Computed values

BaSb [P-62m] by Boltzmann equation in r²SCAN -> share of the lattice thermal conductivity that is tunnelling between modes at 300 K by the Boltzmann equation in r2SCAN 6.73 %, ratio of the best direction's lattice thermal conductivity to the worst's at 300 K by the Boltzmann equation in r2SCAN 1.07, lattice thermal conductivity in its worst direction at 300 K by the Boltzmann equation in r2SCAN 1.96 W/(m K), mean width of the phonons, as a share of their frequency, at 300 K by the Boltzmann equation in r2SCAN 1.71 %, mean lattice thermal conductivity in r2SCAN at 300 K 2.04 W/(m K)